r2SCAN+SOC gives Ir<sub>3</sub>Rh<sub>2</sub> (#139) a DOS within ~0.2 eV of E<sub>F</sub> of 1.027 states/eV per atom.
optPBE-vdW gives Pt2Cu3 (P42/m) a DOS within ~0.2 eV of E<sub>F</sub> of 0.546 states/eV per atom.
HSE06 predicts that the (010) surface of La6CO5 (C2/m) (5.5 Å film) has a DOS within ~0.2 eV of E<sub>F</sub> of 0.732 states/eV per atom.
PBEsol gives a (100)-cut slab of Hf<sub>4</sub>Se (thickness ≈ 8 Å) a DOS within ~0.2 eV of E<sub>F</sub> of 1.206 states/eV per atom.
BEEF-vdW predicts that a (001) film of ScVSb (about 13 Å thick (on the ordered crystal's own axes)) has a DOS within ~0.2 eV of E<sub>F</sub> of 0.834 states/eV per atom.
HSE06 gives a (100) slab of Gd<sub>2</sub>CoAl<sub>4</sub>Ge<sub>2</sub> (#139) (4.1 Å thick) a DOS within ~0.2 eV of E<sub>F</sub> of 0.403 states/eV per atom, a spin polarization P close to the Fermi level of -3.52 % and a largest on-site spin moment of 7.263 μB.
PBEsol+SOC gives a (10-10) slab of FeCo<sub>4</sub>Pt (#191) (3.5 Å thick) a DOS within ~0.2 eV of E<sub>F</sub> of 1.118 states/eV per atom, a largest on-site spin moment of 2.728 μB and a largest single-atom μ<sub>orb</sub> (magnitude) of 0.088 μB.
HSE06 gives the (001) surface of ZrGa2Al3 (C2/c) (7.8 Å film) a DOS within ~0.2 eV of E<sub>F</sub> of 0.261 states/eV per atom.
HSE06 gives a (11-20) slab of VZrCN (#166) (7.7 Å thick) a DOS within ~0.2 eV of E<sub>F</sub> of 0.272 states/eV per atom.
BLYP predicts that a (100) slab of BaSr<sub>3</sub>Pd (#107) (6.0 Å thick) has a DOS within ~0.2 eV of E<sub>F</sub> of 0.516 states/eV per atom.
HSE06 gives RuRh<sub>2</sub>NiAl<sub>4</sub> (#99) a DOS within ~0.2 eV of E<sub>F</sub> of 0.166 states/eV per atom.
LDA gives the (001) surface of rock-salt CrN (Fm-3m) (6.1 Å film) (remark: not the ground state) a DOS within ~0.2 eV of E<sub>F</sub> of 1.189 states/eV per atom, a spin polarization P close to the Fermi level of 67.64 % and a largest on-site spin moment of 2.390 μB.